Formula & Space group & System & Method & Remark & Result \\
\hline
Al8SbAs7 & F-43m & H on As's site, an ordered alloy, on the 24g site with 4 Al neighbours at a mean 2.47 Å & DFT-HSE06 & a charge may not be stable & (0/1−) acceptor level above the valence band 1.55 eV; (0/1−) acceptor level below the conduction band 0.12 eV; (1−/2−) double acceptor level above the valence band 1.64 eV; (1−/2−) double acceptor level below the conduction band 0.03 eV \\
hafnium zirconate (HfZrO$_4$) & Pc & substitutional Cr impurity at the Hf site (Cr$_{Hf}$), polar orthorhombic phase, Hf and Zr in alternate (001) planes, charge 0, spin 1, about C1 symmetry, nucleus: Zr with 7 O at 2.04 to 2.33 Å, 3.34 Å from the atom with the most spin & r2SCAN on HSE06 geometries & - & Voronoi spin population of the atom 0.005 electrons \\
3C-carborundum & - & substitutional Au impurity at the Si site (Au$_{Si}$), net magnetization 1 μB (q = +2), 2 μB (q = +1) & HISS & such barriers missed their lab check, and real ones can be far lower & hole capture barrier E$_b$ (classical, CCD, initial charge state q = +1) 0.01 eV; Marcus hole-capture barrier, q = +1 0.01 eV \\
the aqueous equilibrium [FeI(H2O)5]²⁺ + I⁻ ⇌ [FeI2(H2O)4]⁺ + H2O & - & - & r2SCAN-D4/SMD//B3LYP-D4 with no outer waters & the same calculation in ωB97M-V/SMD missed its lab check; the method's mean absolute error on like measurements is 10.1 log units & log stability constant (log₁₀ K) at 25 °C 7.0 \\
disilicon dinitride oxide (Si$_2$N$_2$O) & Cmc2$_1$ & O-on-N antisite defect (O$_{N}$), total spin moment of 0 μB in the -1 charge state and 1 μB in the -2 charge state, with a metastable structure in the -2 charge state & DD-r2SCAN & one charge is never the lowest (negative U) & configuration-coordinate difference ΔQ between the q = -1 and q = -2 equilibrium geometries 3.64 amu^½ Å; largest atomic displacement between the -1 and -2 charge states 0.41 angstrom \\
Si$_2$Cl$_6$* → SiCl$_2$SiCl$_3$* + Cl* step on a CoSi(100) slab with Co/Si termination and 2.6 acac per nm² already adsorbed & - & 1.56 nm² cell, acac: acetylacetonate & harmonic transition-state theory on RPBE//rev-vdW-DF2 & getting through the layer probably has a higher barrier; may be too fast, as any rise to the separated fragments isn't counted & log10 of the reactive sticking probability at 300 °C, assuming no blocking by the layer -27.4 \\
the aqueous oxidation of the Ge-Ge bond of Ge(OH)F2-GeH3 (a cluster model of germanium) by H2O2 & - & 3 further explicit waters, etchant at 1 mol/L, multistep oxidation & LC-ωPBE-D3(BJ)/SMD//B3LYP-D4 & this method missed its lab check & ΔG$_{RC}$ relative to isolated reactants (T = 25 °C) 29.2 kJ/mol; free energy of transition state TS1 above the separated reactants, Ge-O formation, Ge-Ge breaking and transfer of 2 H, 25 °C 80.6 kJ/mol; Gibbs energy of the first intermediate relative to the separated reactants (with the bond broken and nothing in its place, 25 °C) 61.3 kJ/mol; free-energy change at 25 °C from the separated reactants to the second intermediate (in which the bond is broken and the site left vacant) 52.0 kJ/mol; Gibbs energy of the third transition state relative to the separated reactants (Ge-O forms, O-O breaks and 3 H transfers, 25 °C) 144.2 kJ/mol; Gibbs free energy change from the separated reactants to the product complex at 25 °C -344.7 kJ/mol \\
the aqueous oxidation of the Si-H bond of SiH(GeH3)2-H (a cluster model of SiGe) by peracetic acid with HF & - & 3 further explicit waters, etchant at 1 mol/L, its parts already together, one-step oxidation & ωB97M-V/SMD//B3LYP-D4 & this method missed its lab check & in vacuo electronic energy contribution to the free energy of activation at 25 °C 100.6 kJ/mol; ΔΔG‡_solv (continuum model, 25 °C) -2.7 kJ/mol; ΔZPVE term in ΔG‡ (25 °C) -6.8 kJ/mol; thermal enthalpy contribution to the Gibbs free energy of activation at 25 °C 1.4 kJ/mol; activation entropy term −TΔS‡ at 25 °C 49.7 kJ/mol \\
zinc blende SiGe & F$\bar{4}$3m & substitutional Ir impurity at the Si site (Ir$_{Si}$), an ordered alloy, charge 0, spin 1/2, about C3v symmetry, nucleus: Si with 4 Ge at 2.40 Å, 7.78 Å from the atom with the most spin, mean of 3 alike & r2SCAN on HSE06 geometries & - & Voronoi spin population of the atom 0.011 electrons \\
CHCHCHCHCCH* dissociation into CHCHCH* and CHCCH* on the Hf/N-terminated HfN(100) surface & - & - & r2SCAN+rVV10//rev-vdW-DF2 & the same calculation in rev-vdW-DF2 missed its lab check & E$_{TS}$ − E$_{IS}$, with the adsorbed reactant as initial state 1.28 eV \\
intermediate formed when MoI$_4$ undergoes gas-phase ligand exchange with BCl$_3$ to yield MoClI$_3$ and BCl$_2$I & - & S = 1, with both the original and the newly formed bonds & PBE0-D3(BJ)//ωB97X-D3(BJ) & not checked against measurements & enthalpy change from the free reactants at 298 K 10.9 kJ/mol \\
bare Ti(0001) & - & ordered monolayer of the amine C10H6F17N (R-NH2 → RNH2*, R = 1H,1H,2H,2H-perfluorodecyl), 2.69 molecules per nm², 1 per cell & rev-vdW-DF2 & not checked against measurements; r2SCAN+rVV10's magnetism here may be an artefact; without spin, though the layer may be magnetic & reaction energy per molecule relative to the uncoated surface and gas-phase molecules (negative = favorable) -1.85 eV; SAM formation energy per area vs the unfunctionalized surface and gas-phase precursor (favorable when negative) -5.0 eV/nm² \\
zero-bias junction of FE Hf$_{0.5}$Zr$_{0.5}$O$_2$(001) (Pca2_1) with Ti-terminated TiN(111) on both sides & - & monodomain ordered-alloy film 8 cation layers thick, rock-salt TiN strained into registry with it, atomically sharp interfaces, cubic fluorite taken as zero polarization, F added to the top interface at 1/2 per outermost cation, P$_{down}$ state (away from the top electrode) & r2SCAN+rVV10 & not checked against measurements & E$_z$ in the film (+z along the out-of-plane polarization) -1.5 MV/cm \\
amorphous InZnO_x (In/Zn = 2/1) & - & Zn atom (neighbours O at 1.92, 1.94 and 2.02 Å; H at 1.62 Å; nearest metal Zn at 2.61 Å; 1.62 Å from the defect) at interstitial H (charge -1; as H on metal; nearest metals Zn at 1.6 Å, Zn at 1.7 Å, In at 2.9 Å, In at 3.3 Å and Zn at 3.6 Å) & HSE06 on r2SCAN geometries & such values missed their lab check; a learned potential made the glass; usually not the lowest form at this charge; includes a lasting rearrangement of the glass & ⁶⁷Zn quadrupole coupling C_Q (eQV_zz/h) 14.2 MHz; quadrupolar asymmetry 0.43 \\
Nb & Im-3m & Au on Nb's site at the 1/2⟨111⟩ screw dislocation, Burgers vector 1/2⟨111⟩, line along ⟨111⟩, one defect per 8.5 Å of line & RPBE on PBEsol geometries & the same calculation in r2SCAN missed its lab check in other metals; only the best place tried, as it's hardly bound or is repelled & defect–dislocation interaction energy, with attraction counted as positive -0.09 eV \\
amorphous GaZnO_x (Ga/Zn = 1/2) & - & O atom (bonded to 1 Ga and 2 Zn; 2.97 Å from the defect) at interstitial H (charge -1; as a hydroxyl; nearest metals Ga at 2.4 Å, Zn at 2.4 Å, Zn at 2.5 Å, Zn at 2.6 Å and Zn at 2.7 Å) & DFT-r2SCAN & not checked against measurements; a learned potential made the glass; metals trap two of the electrons, and in HSE06 such forms are almost never as stable as charge +1; without the cell's charged background, about 0.2 eV higher per unit of positive charge; with the core hole its sign may differ & O 1s binding energy shift without final-state effects, relative to the O average in the defect-free film -0.37 eV; initial-state chemical shift of the O 1s XPS binding energy from the same atom's defect-free value -0.17 eV \\